DFT results

Compound	Space group	Method	Result
rhombohedral Na3MnRh3S8	R-3m	r²SCAN	density of states effective mass for electrons 0.97 m_0; Nc at room temperature 2.4e+19 cm⁻³; ΔE to next CB (same spin) 0.29 eV; hole eff. mass 2.2 m_0; m*_DOS,h 4.0 m_0; hole effective density of states (Nv) at room temperature 2e+20 cm⁻³
monoclinic Cs2SnSe2S	C2/m	r2SCAN+rVV10	density of states effective mass for electrons 0.49 m_0; Nc at room temperature 8.6e+18 cm⁻³; energy of the next conduction band above the lowest one 0.26 eV; hole eff. mass 2.1 m_0; m*_DOS,h 3.1 m_0; hole effective density of states (Nv) at room temperature 1.3e+20 cm⁻³
triclinic Na3VSi4O11·H2O	P-1	r2SCAN+U	density of states effective mass for electrons 13 m_0; Nc at room temperature 1.2e+21 cm⁻³; ΔE to next CB (same spin) 0.12 eV; energy distance to the bottom of the conduction band of opposite spin 1.23 eV; m*_DOS,h 15 m_0; hole effective density of states (Nv) at room temperature 1.4e+21 cm⁻³
tetragonal Cd2SnSiP4	I-4	r²SCAN	density of states effective mass for electrons 0.16 m_0; Nc at room temperature 1.6e+18 cm⁻³; energy of the next conduction band above the lowest one 0.24 eV; hole eff. mass 0.58 m_0; m*_DOS,h 1.1 m_0; hole effective density of states (Nv) at room temperature 2.8e+19 cm⁻³
CsHoCoSe3	Cmcm	r2SCAN+rVV10	density of states effective mass for electrons 6.3 m_0; Nc at room temperature 3.9e+20 cm⁻³; ΔE to next CB (same spin) 0.00 eV; hole eff. mass 0.94 m_0; m*_DOS,h 2.4 m_0; hole effective density of states (Nv) at room temperature 9.2e+19 cm⁻³
monoclinic Ge2ON2	Cc	r²SCAN	density of states effective mass for electrons 0.33 m_0; Nc at room temperature 4.7e+18 cm⁻³; energy of the next conduction band above the lowest one 2.09 eV; hole eff. mass 2.0 m_0; m*_DOS,h 3.3 m_0; hole effective density of states (Nv) at room temperature 1.5e+20 cm⁻³
rhombohedral K5H4Br	R-3m	r2SCAN+rVV10	density of states effective mass for electrons 1.5 m_0; Nc at room temperature 4.7e+19 cm⁻³; energy of the next conduction band above the lowest one 0.36 eV; hole eff. mass 9.1 m_0; m*_DOS,h 9.7 m_0; hole effective density of states (Nv) at room temperature 7.5e+20 cm⁻³
orthorhombic BaAu2SnSe4	C2221	r2SCAN+rVV10	density of states effective mass for electrons 0.55 m_0; Nc at room temperature 1e+19 cm⁻³; energy of the next conduction band above the lowest one 0.42 eV; hole eff. mass 0.46 m_0; m*_DOS,h 0.48 m_0; hole effective density of states (Nv) at room temperature 8.4e+18 cm⁻³
rhombohedral Li4Dy3BiS8	R-3m	r²SCAN	density of states effective mass for electrons 0.95 m_0; Nc at room temperature 2.3e+19 cm⁻³; energy of the next conduction band above the lowest one 0.00 eV; hole eff. mass 0.74 m_0; m*_DOS,h 2.2 m_0; hole effective density of states (Nv) at room temperature 8e+19 cm⁻³
monoclinic distrontium magnesium disilicate	P21/c	r²SCAN	density of states effective mass for electrons 0.45 m_0; Nc at room temperature 7.6e+18 cm⁻³; energy of the next conduction band above the lowest one 1.67 eV; hole eff. mass 5.9 m_0; m*_DOS,h 4.6 m_0; hole effective density of states (Nv) at room temperature 2.5e+20 cm⁻³
monoclinic K2NaHoCl6	P21/c	r2SCAN+rVV10	density of states effective mass for electrons 11 m_0; Nc at room temperature 8.9e+20 cm⁻³; energy of the next conduction band above the lowest one 0.00 eV; hole eff. mass 17 m_0; m*_DOS,h 19 m_0; hole effective density of states (Nv) at room temperature 2.2e+21 cm⁻³
monoclinic SnSb2F8	C2/m	r2SCAN+rVV10	density of states effective mass for electrons 1.9 m_0; Nc at room temperature 6.8e+19 cm⁻³; energy of the next conduction band above the lowest one 1.38 eV; hole eff. mass 3.1 m_0; m*_DOS,h 5.5 m_0; hole effective density of states (Nv) at room temperature 3.2e+20 cm⁻³
rhombohedral GaRuF6	R-3	r²SCAN	density of states effective mass for electrons 26 m_0; Nc at room temperature 3.4e+21 cm⁻³; ΔE to next CB (same spin) 1.25 eV; energy distance to the bottom of the conduction band of opposite spin 1.00 eV; hole eff. mass 18 m_0; m*_DOS,h 27 m_0
orthorhombic ZnAlON	Pmc21	r²SCAN	density of states effective mass for electrons 0.29 m_0; Nc at room temperature 4e+18 cm⁻³; energy of the next conduction band above the lowest one 3.07 eV; hole eff. mass 1.0 m_0; m*_DOS,h 3.0 m_0; hole effective density of states (Nv) at room temperature 1.3e+20 cm⁻³
monoclinic Cs3HgF6	P21/c	r²SCAN	density of states effective mass for electrons 26 m_0; Nc at room temperature 3.2e+21 cm⁻³; ΔE to next CB (same spin) 0.00 eV; hole eff. mass 9.9 m_0; m*_DOS,h 10 m_0; hole effective density of states (Nv) at room temperature 8.3e+20 cm⁻³
monoclinic Tl2TbBiSe4	P2/m	r2SCAN+rVV10	density of states effective mass for electrons 0.29 m_0; Nc at room temperature 3.9e+18 cm⁻³; energy of the next conduction band above the lowest one 0.44 eV; hole eff. mass 0.36 m_0; m*_DOS,h 0.37 m_0; hole effective density of states (Nv) at room temperature 5.6e+18 cm⁻³